Compound & Symmetry & Functional & Result \\
\hline
Zn$_{5}$Hf & Cmmm, orthorhombic & r2SCAN & mean Bader charge (Hf) 1.35 e; mean Bader charge (Zn) -0.27 e \\
CaW3O9 & P21/m & r2SCAN+U & mean Bader charge (Ca) 1.66 e; mean Bader charge (W) 3.01 e; mean Bader charge (O) -1.19 e \\
AuNiSb$_{2}$ & P$\bar{3}$m1, trigonal & r2SCAN & mean Bader charge (Ni) -0.14 e; mean Bader charge (Au) -0.49 e; mean Bader charge (Sb) 0.31 e \\
CsNaFe$_{9}$P$_{6}$O$_{24}$F$_{2}$ & P$\bar{1}$, triclinic & r2SCAN+U & mean Bader charge (Cs) 0.89 e; mean Bader charge (Na) 0.91 e; mean Bader charge (Fe) 1.54 e; mean Bader charge (P) 3.88 e; mean Bader charge (O) -1.55 e; mean Bader charge (F) -0.83 e \\
Sn$_{2}$InKBr$_{6}$ & C2/c, monoclinic & r2SCAN+rVV10 & mean Bader charge (K) 0.85 e; mean Bader charge (In) 0.75 e; mean Bader charge (Sn) 1.17 e; mean Bader charge (Br) -0.66 e \\
Ba3Pd2Sn4 & C2/m & r2SCAN & mean Bader charge (Ba) 1.30 e; mean Bader charge (Pd) -0.93 e; mean Bader charge (Sn) -0.51 e \\
GaInPd$_{2}$Mg$_{2}$ & Pmc2$_{1}$, orthorhombic & r2SCAN & mean Bader charge (Mg) 1.53 e; mean Bader charge (Pd) -1.65 e; mean Bader charge (In) 0.32 e; mean Bader charge (Ga) -0.09 e \\
Pd$_{13}$Te$_{2}$ & P$\bar{1}$, triclinic & r2SCAN & mean Bader charge (Pd) -0.07 e; mean Bader charge (Te) 0.46 e \\